Crystal & Symmetry & Theory & Mean electronic relative permittivity & Long-wavelength refractive index (mean over directions) \\
\hline
tetragonal HfCaN2 & No. 129 & DFT-PBEsol & 6.770 & 2.602 \\